Calculated properties

Within rev-vdW-DF2, gaseous Cr(C20H30Si) (C20H30Si has SMILES Cc1c(C)c(C)[c-]([Si](C)(C)[c-]2c(C)c(C)c(C)c2C)c1C) (from the crystal with space group P-1, Z = 4 per primitive cell) is found to have a dipole moment of 1.56 D and a mean Cr-C bond length of 2.149 Å.

gaseous Nb(OH)F4 was studied in ωB97X-D3(BJ), where its dipole moment equals 2.24 D.

Within ωB97X-D3(BJ), gaseous RuH(CH2CHCH2)2(OH) is found to have a dipole moment of 2.86 D.

Within ωB97X-D3(BJ), gaseous Mo(GeH2Cl)Cl4 is found to have a dipole moment of 3.21 D.

Within ωB97X-D3(BJ), gaseous Ir((CH3)3CNH)(CO)3 is found to have a dipole moment of 1.48 D.

Within ωB97X-D3(BJ), gaseous PH2SiCl3 is found to have a dipole moment of 1.39 D.

gaseous Pt(C8H11O2)2 (C8H11O2 has SMILES CC(=O)C1=C([O-])CCCC1) (from the crystal with space group Pbca, 4 formula units per primitive cell, hypothetical packing copied from the Pd analogue) was studied in rev-vdW-DF2, where its dipole moment equals 0.00 D and its mean Pt-O bond length equals 1.982 Å.

gaseous Mg(NH2)(NHtBu) (name: amido(tert-butylamido)magnesium) was studied in ωB97M-V without VV10//ωB97X-D3(BJ), where its dipole moment equals 0.46 D.

Within ωB97X-D3(BJ), gaseous TaFI4 is found to have a dipole moment of 0.38 D.

Within ωB97X-V, gaseous W(HCOO)Br4 is found to have a dipole moment of 1.68 D.

gaseous Ga(C8H13O3)3 (C8H13O3 has SMILES CC([O-])=CC(=O)OC(C)(C)C) (derived from a hypothetical crystal (space group P21/c, 4 formula units per primitive cell) with the packing of the Al analogue) was studied in rev-vdW-DF2, where its dipole moment equals 3.71 D and its mean Ga-O bond length equals 1.979 Å.

gaseous B3S3Br3 (SMILES BrB1SB(Br)SB(Br)S1) (from the crystal with space group P21/c, Z = 4 per primitive cell) was studied in rev-vdW-DF2, where its dipole moment equals 0.01 D, its lowest harmonic wavenumber equals 52 cm-1, its mean B-Br bond length equals 1.930 Å and its mean B-S bond length equals 1.803 Å.

gaseous SbH2(NiPr2) (name: (diisopropylamido)dihydridoantimony) was studied in ωB97M-V without VV10//ωB97X-D3(BJ), where its dipole moment equals 0.74 D.

Within rev-vdW-DF2, gaseous Cd(C12H28NP2Te2)2 (C12H28NP2Te2 has SMILES CC(C)P(=[Te])(N=P([Te-])(C(C)C)C(C)C)C(C)C) (from the crystal with space group P-1, 4 formula units per primitive cell) is found to have a dipole moment of 0.04 D and a mean Cd-Te bond length of 2.847 Å.

an isolated pair of neutral Lu and Hg atoms (lowest electronic state found, positive if the Hg end is positive) was studied in scalar-relativistic r2SCAN, where its dipole moment (0.45 Å apart) equals -1.45 D, its dipole moment (0.5 Å apart) equals -1.27 D, its dipole moment (0.6 Å apart) equals -4.39 D, its dipole moment (0.7 Å apart) equals -5.49 D, its dipole moment (0.8 Å apart) equals -6.08 D and its dipole moment (0.9 Å apart) equals -5.78 D.

gaseous Mo(NH2)3Cl was studied in ωB97X-D3(BJ), where its dipole moment equals 3.65 D.

Within rev-vdW-DF2, gaseous Tb(C5Me5)2(allyl) (from the crystal with space group I-4, 4 formula units per primitive cell) is found to have a dipole moment of 1.53 D and a mean Tb-C bond length of 2.655 Å.

gaseous Zr(OH)4 was studied in ωB97X-D3(BJ), where its dipole moment equals 0.07 D.

Within ωB97X-D3(BJ), gaseous Hf(OSi(OH)(OSiH3)2)(MeCp)2(CH3) is found to have a dipole moment of 1.60 D.

gaseous Rh(CH2CHCH2)(SiH2Cl)Cl(CO) was studied in ωB97X-D3(BJ), where its dipole moment equals 3.86 D.

gaseous IrH2(SiH3)(PF3)3 was studied in ωB97X-D3(BJ), where its dipole moment equals 1.65 D.

gaseous IrCp(vtms) (name: (cyclopentadienyl)(vinyltrimethylsilane)iridium) was studied in ωB97M-V without VV10//ωB97X-D3(BJ), where its dipole moment equals 1.57 D.

Within ωB97X-D3(BJ), gaseous Sc((CH3)3CNH)Br2 is found to have a dipole moment of 5.25 D.

gaseous Ti(NH2)CpCl2 was studied in ωB97X-D3(BJ), where its dipole moment equals 4.64 D.

Within ωB97X-D3(BJ), gaseous RuH2Cl2 is found to have a dipole moment of 0.47 D.

Within ωB97X-D3(BJ), gaseous triplet Rh(SiH3)2Cl3 (remark: a species has a lower, rearranged form; a species is a high-lying triplet, not what would really form) is found to have a dipole moment of 2.07 D.

gaseous Pt(C12H27O4Si)(cod)(Me) (C12H27O4Si has SMILES CC(C)(C)O[Si]([O-])(OC(C)(C)C)OC(C)(C)C) (from the crystal with space group P21/c, 4 formula units per primitive cell) was studied in rev-vdW-DF2, where its dipole moment equals 4.00 D, its mean Pt-O bond length equals 2.007 Å and its mean Pt-C bond length equals 2.175 Å.

Within ωB97M-V without VV10//ωB97X-D3(BJ), gaseous BMe2(tBu) (name: (tert-butyl)dimethylborane) is found to have a dipole moment of 0.13 D.

gaseous Mo(OSi(OSiH3)3)(CH3O)Cl4 was studied in ωB97X-D3(BJ), where its dipole moment equals 2.91 D.

gaseous Mo((CH3)3CN)2(SiH2Cl)Cl was studied in ωB97X-D3(BJ), where its dipole moment equals 5.05 D.

gaseous ScH(Me-amd)2 (Me-amd: N,N'-dimethylacetamidinate) was studied in ωB97X-D3(BJ), where its dipole moment equals 3.24 D.

Within ωB97X-D3(BJ), gaseous Ru(C2H5)(OH)(CO)2 is found to have a dipole moment of 1.57 D.